Computed values

When the reaction O-H* + Si(OMe)4 + H2O → O-Si(OMe)3* + MeOH + H2O (first ligand exchange) on α-cristobalite SiO2(101) with 4.9 single silanols per nm² (1.63 nm² cell) is calculated with r2SCAN+rVV10 (remark: the saddle covers only part of the step), the ZPE(TS) − ZPE(adsorbed reactants) is -0.11 eV and the ZPE correction to the TS energy (relative to separated reactants) is 0.02 eV.